Within MACE-MPA-0 (machine-learned potential), Fe2CoNiB4 in Pm is found to have a lowest optical-branch frequency at the BZ center (negative for an imaginary mode) of 124.0 cm-1.
ordered Hg0.5Zn0.5Se0.5Te0.5 in Pmm2 was studied in Stillinger-Weber (force field), where its lowest optical-branch frequency at the BZ center (negative for an imaginary mode) equals 79.30 cm-1.
Pb2SSe in R-3m was studied in PET-OMat-S (machine-learned potential), where its lowest optical-branch frequency at the BZ center (negative for an imaginary mode) equals 31.32 cm-1.
Within MACE-MPA-0 (machine-learned potential), HfPbGeSiO8 in P2 is found to have a lowest optical-branch frequency at the BZ center (negative for an imaginary mode) of 107.2 cm-1.
Within PET-MAD-S 1.6 (machine-learned potential), NaCuI2 in P4/mmm is found to have a lowest optical-branch frequency at the BZ center (negative for an imaginary mode) of -87.52 cm-1.
Within PET-OMat-S (machine-learned potential), HfWZn6 in P4/mmm is found to have a lowest optical-branch frequency at the BZ center (negative for an imaginary mode) of 95.68 cm-1.
Within PBE, SrAu5 in P6/mmm (-1.5% [0001] uniaxial strain) is found to have a lowest optical-branch frequency at the BZ center (negative for an imaginary mode) of 42.41 cm-1.
Within LDA, hexagonal GST-147 in P-3m1 is found to have a lowest optical-branch frequency at the BZ center (negative for an imaginary mode) of 21.25 cm-1.
Within RPBE, fluorite-type CoSi2 in Fm-3m (+2% biaxial strain in the (001) plane) is found to have a lowest optical-branch frequency at the BZ center (negative for an imaginary mode) of 293.9 cm-1.
GeSi3 in P-6m2 (+1.5% biaxial strain in the (11-20) plane) was studied in PET-OMAD-S (machine-learned potential), where its lowest optical-branch frequency at the BZ center (negative for an imaginary mode) equals 63.97 cm-1.
Within SevenNet-l3i5 (machine-learned potential), Pb2HfSnO6 in I4mm is found to have a lowest optical-branch frequency at the BZ center (negative for an imaginary mode) of -84.65 cm-1.
SrBaZr2O6 in I-42m was studied in rigid-ion Morse (force field), where its lowest optical-branch frequency at the BZ center (negative for an imaginary mode) equals 27.81 cm-1.
ordered AlAs0.5Sb0.5 in P-4m2 was studied in PBEsol, where its lowest optical-branch frequency at the BZ center (negative for an imaginary mode) equals 74.01 cm-1.
Within PET-OMat-S (machine-learned potential), ordered NbWAs1.5P2.5 in Cm is found to have a lowest optical-branch frequency at the BZ center (negative for an imaginary mode) of 80.17 cm-1.
Within PBE, AgGaAsCl in I212121 is found to have a lowest optical-branch frequency at the BZ center (negative for an imaginary mode) of 27.57 cm-1.
Within PBEsol, ordered FeGe0.25Si0.75 in R3 is found to have a lowest optical-branch frequency at the BZ center (negative for an imaginary mode) of 176.9 cm-1.